Computed values

[LAK + Boltzmann transport with a constant relaxation time] MoAs2 (C2/m), r2SCAN structure, axes b < c < a (remark: the same calculation in r2SCAN missed its lab check on Hall coefficients for a constant mean free path; a component's sign depends on the scattering that is assumed; so anisotropic that a polycrystal's value can lie far from the mean): 295 K ordinary Hall coeff. (low field, avg. over directions, − for electrons, + for holes) = -0.270 ×10⁻¹⁰ m³/C
[r2SCAN + SOC + Boltzmann transport with a constant mean free path] La3B2N4 (Immm), r2SCAN structure, axes a < b < c (remark: the same calculation in r2SCAN missed its lab check; a component's sign depends on the scattering that is assumed; so anisotropic that a polycrystal's value can lie far from the mean): ordinary low-field Hall coefficient RH for B ∥ a at 295 K (negative for electrons) = -22.4 ×10⁻¹⁰ m³/C, ordinary Hall coefficient for B ∥ b and ωcτ ≪ 1 at 295 K (RH < 0 for electrons) = 7.59 ×10⁻¹⁰ m³/C, normal Hall coefficient at 295 K in a weak magnetic field parallel to c (negative for n-type conduction) = 3.99 ×10⁻¹⁰ m³/C, 295 K ordinary Hall coeff. (low field, avg. over directions, − for electrons, + for holes) = -3.60 ×10⁻¹⁰ m³/C
[r2SCAN + SOC + Boltzmann transport with a constant mean free path] Mo2CoB2 (Immm), r2SCAN structure, axes a < b < c (remark: the same calculation in r2SCAN missed its lab check): ordinary low-field Hall coefficient RH for B ∥ a at 295 K (negative for electrons) = 0.748 ×10⁻¹⁰ m³/C, ordinary Hall coefficient for B ∥ b and ωcτ ≪ 1 at 295 K (RH < 0 for electrons) = -0.407 ×10⁻¹⁰ m³/C, normal Hall coefficient at 295 K in a weak magnetic field parallel to c (negative for n-type conduction) = 1.88 ×10⁻¹⁰ m³/C, 295 K ordinary Hall coeff. (low field, avg. over directions, − for electrons, + for holes) = 0.741 ×10⁻¹⁰ m³/C
[r2SCAN + SOC + Boltzmann transport with a constant mean free path] tetragonal YNi₄As₂ (P4₂/mnm), r2SCAN structure (remark: the same calculation in r2SCAN missed its lab check; a component's sign depends on the scattering that is assumed): ordinary low-field Hall coefficient RH for B ∥ a at 295 K (negative for electrons) = -0.954 ×10⁻¹⁰ m³/C, normal Hall coefficient at 295 K in a weak magnetic field parallel to c (negative for n-type conduction) = 2.44 ×10⁻¹⁰ m³/C, 295 K ordinary Hall coeff. (low field, avg. over directions, − for electrons, + for holes) = 0.177 ×10⁻¹⁰ m³/C
[HSE06 + Boltzmann transport with a constant relaxation time] hexagonal YNiP (P6₃/mmc), r2SCAN structure (remark: the same calculation in r2SCAN missed its lab check on Hall coefficients for a constant mean free path): ordinary low-field Hall coefficient RH for B ∥ a at 295 K (negative for electrons) = -0.865 ×10⁻¹⁰ m³/C, normal Hall coefficient at 295 K in a weak magnetic field parallel to c (negative for n-type conduction) = 10.3 ×10⁻¹⁰ m³/C, 295 K ordinary Hall coeff. (low field, avg. over directions, − for electrons, + for holes) = 2.87 ×10⁻¹⁰ m³/C
[r2SCAN + SOC + Boltzmann transport with a constant relaxation time] hexagonal ZrRhSn (P-62m), r2SCAN structure (remark: the same calculation in r2SCAN missed its lab check on Hall coefficients for a constant mean free path; so anisotropic that a polycrystal's value can lie far from the mean): ordinary low-field Hall coefficient RH for B ∥ a at 295 K (negative for electrons) = 11.1 ×10⁻¹⁰ m³/C, normal Hall coefficient at 295 K in a weak magnetic field parallel to c (negative for n-type conduction) = 24.1 ×10⁻¹⁰ m³/C, 295 K ordinary Hall coeff. (low field, avg. over directions, − for electrons, + for holes) = 15.4 ×10⁻¹⁰ m³/C
[HSE06 + Boltzmann transport with a constant mean free path] NiAs-type PtSb (P63/mmc), r2SCAN structure (remark: the same calculation in r2SCAN missed its lab check): ordinary low-field Hall coefficient RH for B ∥ a at 295 K (negative for electrons) = -0.854 ×10⁻¹⁰ m³/C, normal Hall coefficient at 295 K in a weak magnetic field parallel to c (negative for n-type conduction) = -2.22 ×10⁻¹⁰ m³/C, 295 K ordinary Hall coeff. (low field, avg. over directions, − for electrons, + for holes) = -1.31 ×10⁻¹⁰ m³/C
[LAK + Boltzmann transport with a constant relaxation time] RhGa3 (P42/mnm), r2SCAN structure (remark: the same calculation in r2SCAN missed its lab check on Hall coefficients for a constant mean free path; a component's sign depends on the scattering that is assumed): ordinary low-field Hall coefficient RH for B ∥ a at 295 K (negative for electrons) = 3.12 ×10⁻¹⁰ m³/C, normal Hall coefficient at 295 K in a weak magnetic field parallel to c (negative for n-type conduction) = -39.9 ×10⁻¹⁰ m³/C, 295 K ordinary Hall coeff. (low field, avg. over directions, − for electrons, + for holes) = -11.2 ×10⁻¹⁰ m³/C
[r2SCAN + SOC + Boltzmann transport with a constant mean free path] B2 ScRu, r2SCAN structure (remark: the same calculation in r2SCAN missed its lab check): 295 K ordinary Hall coeff. (low field, − for electrons, + for holes) = 0.895 ×10⁻¹⁰ m³/C
[r2SCAN + Boltzmann transport with a constant mean free path] CaGe2 (P63mc), r2SCAN structure (remark: this method missed its lab check; the mean Hall coefficient's sign depends on the scattering that is assumed): ordinary low-field Hall coefficient RH for B ∥ a at 295 K (negative for electrons) = -82.4 ×10⁻¹⁰ m³/C, normal Hall coefficient at 295 K in a weak magnetic field parallel to c (negative for n-type conduction) = -50.3 ×10⁻¹⁰ m³/C, 295 K ordinary Hall coeff. (low field, avg. over directions, − for electrons, + for holes) = -71.7 ×10⁻¹⁰ m³/C
[PBEsol + Boltzmann transport with a constant relaxation time] orthorhombic ZrRuP (Pnma), r2SCAN structure, axes b < a < c (remark: the same calculation in r2SCAN missed its lab check on Hall coefficients for a constant mean free path): ordinary low-field Hall coefficient RH for B ∥ a at 295 K (negative for electrons) = -0.792 ×10⁻¹⁰ m³/C, ordinary Hall coefficient for B ∥ b and ωcτ ≪ 1 at 295 K (RH < 0 for electrons) = 0.264 ×10⁻¹⁰ m³/C, normal Hall coefficient at 295 K in a weak magnetic field parallel to c (negative for n-type conduction) = -0.571 ×10⁻¹⁰ m³/C, 295 K ordinary Hall coeff. (low field, avg. over directions, − for electrons, + for holes) = -0.367 ×10⁻¹⁰ m³/C
[r2SCAN + Boltzmann transport with a constant mean free path] orthorhombic CaRhIn (Pnma), r2SCAN structure, axes b < a < c (remark: this method missed its lab check; a component's sign depends on the scattering that is assumed): ordinary low-field Hall coefficient RH for B ∥ a at 295 K (negative for electrons) = -1.56 ×10⁻¹⁰ m³/C, ordinary Hall coefficient for B ∥ b and ωcτ ≪ 1 at 295 K (RH < 0 for electrons) = -6.85 ×10⁻¹⁰ m³/C, normal Hall coefficient at 295 K in a weak magnetic field parallel to c (negative for n-type conduction) = -1.16 ×10⁻¹⁰ m³/C, 295 K ordinary Hall coeff. (low field, avg. over directions, − for electrons, + for holes) = -3.19 ×10⁻¹⁰ m³/C
[r2SCAN + Boltzmann transport with a constant relaxation time] LiCo6Ge6 (P6/mmm), r2SCAN structure (remark: this method missed its lab check on Hall coefficients for a constant mean free path; the mean Hall coefficient's sign depends on the scattering that is assumed; so anisotropic that a polycrystal's value can lie far from the mean): ordinary low-field Hall coefficient RH for B ∥ a at 295 K (negative for electrons) = -1.15 ×10⁻¹⁰ m³/C, normal Hall coefficient at 295 K in a weak magnetic field parallel to c (negative for n-type conduction) = -10.3 ×10⁻¹⁰ m³/C, 295 K ordinary Hall coeff. (low field, avg. over directions, − for electrons, + for holes) = -4.21 ×10⁻¹⁰ m³/C
[r2SCAN + SOC + Boltzmann transport with a constant mean free path] CaIrSi3 (I4mm), r2SCAN structure (remark: the same calculation in r2SCAN missed its lab check): ordinary low-field Hall coefficient RH for B ∥ a at 295 K (negative for electrons) = 3.03 ×10⁻¹⁰ m³/C, normal Hall coefficient at 295 K in a weak magnetic field parallel to c (negative for n-type conduction) = -1.26 ×10⁻¹⁰ m³/C, 295 K ordinary Hall coeff. (low field, avg. over directions, − for electrons, + for holes) = 1.60 ×10⁻¹⁰ m³/C
[r2SCAN + Boltzmann transport with a constant mean free path] tetragonal Ti₂Ag (I4/mmm), r2SCAN structure (remark: this method missed its lab check): ordinary low-field Hall coefficient RH for B ∥ a at 295 K (negative for electrons) = 0.907 ×10⁻¹⁰ m³/C, normal Hall coefficient at 295 K in a weak magnetic field parallel to c (negative for n-type conduction) = 1.95 ×10⁻¹⁰ m³/C, 295 K ordinary Hall coeff. (low field, avg. over directions, − for electrons, + for holes) = 1.25 ×10⁻¹⁰ m³/C
[r2SCAN + SOC + Boltzmann transport with a constant mean free path] hexagonal YZn₅ (P6/mmm), r2SCAN structure (remark: the same calculation in r2SCAN missed its lab check): ordinary low-field Hall coefficient RH for B ∥ a at 295 K (negative for electrons) = 1.92 ×10⁻¹⁰ m³/C, normal Hall coefficient at 295 K in a weak magnetic field parallel to c (negative for n-type conduction) = 2.26 ×10⁻¹⁰ m³/C, 295 K ordinary Hall coeff. (low field, avg. over directions, − for electrons, + for holes) = 2.04 ×10⁻¹⁰ m³/C
[HSE06 + Boltzmann transport with a constant mean free path] MoSi2-type Zr2Pd (I4/mmm), r2SCAN structure (remark: the same calculation in r2SCAN missed its lab check): ordinary low-field Hall coefficient RH for B ∥ a at 295 K (negative for electrons) = 2.70 ×10⁻¹⁰ m³/C, normal Hall coefficient at 295 K in a weak magnetic field parallel to c (negative for n-type conduction) = -0.689 ×10⁻¹⁰ m³/C, 295 K ordinary Hall coeff. (low field, avg. over directions, − for electrons, + for holes) = 1.57 ×10⁻¹⁰ m³/C
[HSE06 + Boltzmann transport with a constant mean free path] cubic AuBe₅ (F-43m), r2SCAN structure (remark: the same calculation in r2SCAN missed its lab check): 295 K ordinary Hall coeff. (low field, − for electrons, + for holes) = -1.43 ×10⁻¹⁰ m³/C
[r2SCAN + Boltzmann transport with a constant relaxation time] orthorhombic ScNiB₄ (Pbam), r2SCAN structure, axes c < a < b (remark: this method missed its lab check on Hall coefficients for a constant mean free path; the mean Hall coefficient's sign depends on the scattering that is assumed; so anisotropic that a polycrystal's value can lie far from the mean): ordinary low-field Hall coefficient RH for B ∥ a at 295 K (negative for electrons) = 0.028 ×10⁻¹⁰ m³/C, ordinary Hall coefficient for B ∥ b and ωcτ ≪ 1 at 295 K (RH < 0 for electrons) = -0.898 ×10⁻¹⁰ m³/C, normal Hall coefficient at 295 K in a weak magnetic field parallel to c (negative for n-type conduction) = 5.41 ×10⁻¹⁰ m³/C, 295 K ordinary Hall coeff. (low field, avg. over directions, − for electrons, + for holes) = 1.51 ×10⁻¹⁰ m³/C
[PBEsol + Boltzmann transport with a constant relaxation time] ZrAl3-type Pd₃In, r2SCAN structure (remark: the same calculation in r2SCAN missed its lab check on Hall coefficients for a constant mean free path): ordinary low-field Hall coefficient RH for B ∥ a at 295 K (negative for electrons) = 11.8 ×10⁻¹⁰ m³/C, normal Hall coefficient at 295 K in a weak magnetic field parallel to c (negative for n-type conduction) = -0.055 ×10⁻¹⁰ m³/C, 295 K ordinary Hall coeff. (low field, avg. over directions, − for electrons, + for holes) = 7.84 ×10⁻¹⁰ m³/C
[r2SCAN + SOC + Boltzmann transport with a constant relaxation time] tetragonal WBe₁₂ (I4/mmm), r2SCAN structure (remark: the same calculation in r2SCAN missed its lab check on Hall coefficients for a constant mean free path; a component's sign depends on the scattering that is assumed): ordinary low-field Hall coefficient RH for B ∥ a at 295 K (negative for electrons) = 3.78 ×10⁻¹⁰ m³/C, normal Hall coefficient at 295 K in a weak magnetic field parallel to c (negative for n-type conduction) = 12.4 ×10⁻¹⁰ m³/C, 295 K ordinary Hall coeff. (low field, avg. over directions, − for electrons, + for holes) = 6.65 ×10⁻¹⁰ m³/C
[LAK + Boltzmann transport with a constant mean free path] hexagonal Y₂Ni₁₂As₇ (P-6), r2SCAN structure (remark: the same calculation in r2SCAN missed its lab check; so anisotropic that a polycrystal's value can lie far from the mean): ordinary low-field Hall coefficient RH for B ∥ a at 295 K (negative for electrons) = 5.85 ×10⁻¹⁰ m³/C, normal Hall coefficient at 295 K in a weak magnetic field parallel to c (negative for n-type conduction) = 12.1 ×10⁻¹⁰ m³/C, 295 K ordinary Hall coeff. (low field, avg. over directions, − for electrons, + for holes) = 7.92 ×10⁻¹⁰ m³/C
[HSE06 + Boltzmann transport with a constant mean free path] monoclinic V₂H (C2/m), r2SCAN structure, axes b < a < c (remark: the same calculation in r2SCAN missed its lab check; the lattice has imaginary phonons at 295 K in one or more functionals): 295 K ordinary Hall coeff. (low field, avg. over directions, − for electrons, + for holes) = 1.46 ×10⁻¹⁰ m³/C
[r2SCAN + Boltzmann transport with a constant mean free path] LaNiSi2 (Cmcm), r2SCAN structure, axes c < a < b (remark: this method missed its lab check; so anisotropic that a polycrystal's value can lie far from the mean): ordinary low-field Hall coefficient RH for B ∥ a at 295 K (negative for electrons) = 3.69 ×10⁻¹⁰ m³/C, ordinary Hall coefficient for B ∥ b and ωcτ ≪ 1 at 295 K (RH < 0 for electrons) = 0.330 ×10⁻¹⁰ m³/C, normal Hall coefficient at 295 K in a weak magnetic field parallel to c (negative for n-type conduction) = 1.94 ×10⁻¹⁰ m³/C, 295 K ordinary Hall coeff. (low field, avg. over directions, − for electrons, + for holes) = 1.99 ×10⁻¹⁰ m³/C